First-principles data

## clean TiN(100), full inhibitor layer of butylsilane (bound by SiH3(nBu) → SiC4H11* + ½ H2), 5.6 molecules per nm² in a 1.78 nm² surface cell
r2SCAN+rVV10 results
remark: its electronic state is in doubt; the full layer is unfavourable at 200 °C and 100 Pa
⟨d(Si–Ti)⟩ for bonds to the surface: 2.83 Å
mean net Bader charge of the largest adsorbed fragment per molecule: -0.37 e
change in the cell's dipole moment from the uninhibited surface (positive if its positive end points outward): -1.38 e Å